- Ta4BC in P4/mbm: PET-OMat-S (machine-learned potential) C44 142.7 GPa, isotropic Poisson ratio (VRH) 0.248, longitudinal sound speed in the polycrystalline material 5.550 km/s, polycrystalline transverse sound velocity 3.213 km/s, Debye temperature from elastic constants 446.3 K
- CuCo4Sc5 in P4/mmm: SevenNet-0 (machine-learned potential) C44 34.29 GPa, isotropic Poisson ratio (VRH) 0.381, longitudinal sound speed in the polycrystalline material 5.546 km/s, polycrystalline transverse sound velocity 2.436 km/s, Debye temperature from elastic constants 327.8 K
- Pd8Hf in I4/mmm: MACE-MPA-0 (machine-learned potential) C44 79.37 GPa, isotropic Poisson ratio (VRH) 0.344, longitudinal sound speed in the polycrystalline material 4.389 km/s, polycrystalline transverse sound velocity 2.141 km/s, Debye temperature from elastic constants 284.8 K
- Ta2FeSi2 in P4/mbm: PET-OMat-S (machine-learned potential) C44 122.5 GPa, isotropic Poisson ratio (VRH) 0.267, longitudinal sound speed in the polycrystalline material 5.681 km/s, polycrystalline transverse sound velocity 3.203 km/s, Debye temperature from elastic constants 437.1 K
- Co3Ru3MoTa in P-4m2: SevenNet-0 (machine-learned potential) C44 41.04 GPa, isotropic Poisson ratio (VRH) 0.428, longitudinal sound speed in the polycrystalline material 4.721 km/s, polycrystalline transverse sound velocity 1.677 km/s, Debye temperature from elastic constants 238.7 K
- Al2HfZr3C2 in P-3m1: SevenNet-l3i5 (machine-learned potential) C44 67.70 GPa, isotropic Poisson ratio (VRH) 0.287, longitudinal sound speed in the polycrystalline material 5.713 km/s, polycrystalline transverse sound velocity 3.123 km/s, Debye temperature from elastic constants 400.4 K
- Zn7Se5Te2 in R3m: Stillinger-Weber (force field) C44 25.06 GPa, isotropic Poisson ratio (VRH) 0.316, longitudinal sound speed in the polycrystalline material 4.718 km/s, polycrystalline transverse sound velocity 2.448 km/s, Debye temperature from elastic constants 280.9 K
- Ge5Si3 in P-4m2: GFN1-xTB (tight binding) C44 45.25 GPa, isotropic Poisson ratio (VRH) 0.289, empirical-model Hv 5.675 GPa, longitudinal sound speed in the polycrystalline material 5.640 km/s, polycrystalline transverse sound velocity 3.074 km/s, Debye temperature from elastic constants 357.1 K